First-principles data

Within AM05, Heusler Rh2MnSn (Fm-3m) is found to have a site-resolved spin magnetic moment of Rh of 0.00 Bohr magnetons and a site-resolved spin magnetic moment of Mn of 3.62 Bohr magnetons.
Within HSE06+D3, tetragonal Heusler Rh2FeSn is found to have a site-resolved spin magnetic moment of Rh of 0.43 Bohr magnetons and a site-resolved spin magnetic moment of Fe of 3.59 Bohr magnetons.
B2 YRh (Pm-3m, #221) was studied in revPBE+D3, where its site-resolved spin magnetic moment of Rh equals 0.00 Bohr magnetons.
Within BEEF-vdW, Heusler Rh2MnGe (Fm-3m) is found to have a site-resolved spin magnetic moment of Rh of 0.00 Bohr magnetons and a site-resolved spin magnetic moment of Mn of 3.70 Bohr magnetons.